compound  symmetry  system  functional  remark  result
bixbyite In₂O₃  Ia3̄, cubic  substitutional aluminum on the indium site paired with substitutional aluminum on the indium site (AlIn–AlIn), charge +1, spin 1/2, on the In site with 6 O at a mean 2.18 Å and the In site with 6 O at a mean 2.19 Å, about C1 symmetry, nucleus: Al with 6 O at 1.88 to 2.13 Å, part of the defect, 1.88 Å from the atom with the most spin  r2SCAN on HSE06 geometries  -  ²⁷Al quadrupolar coupling constant -6.33 MHz; Voronoi atomic spin population ρ -0.010 electrons
noncentrosymmetric orthorhombic Pca2₁ polymorph of ZrO₂  -  film orientation (011), biaxial strain 0%, switching mode uniform, path with polar and spacer layers exchanged  DFT-LDA  not checked against measurements  ferroelectric switching barrier 41.8 meV per formula unit; P_s = ΔP/2 along the c axis 56.4 μC/cm2
Mg at the Σ3 (112)[1-10] symmetric tilt grain boundary in fcc Ir  -  1.38 solute atoms per nm²  DFT (PBEsol)  the same calculation in r2SCAN missed its lab check  segregation energy at the most favorable segregation site, referenced to the lowest-energy bulk Ir site (negative means segregation is favorable) -0.09 eV
pristine anatase TiO₂(101)  -  C atom (bonded to 3 H and C; one of 2 alike) of intact adsorbed iPrOH, θ = 0.86 nm⁻²  PBEsol ΔSCF on r2SCAN+rVV10 geometries  not checked against measurements  carbon 1s binding-energy shift relative to gas-phase (CH3)2CHOH C bonded to 3 H and C, averaged over 2 such atoms -0.41 eV